L12 Mn3Ir (on the r2SCAN structure) was studied in RPA, where its cohesive energy E_coh equals 4.00 eV atom⁻¹.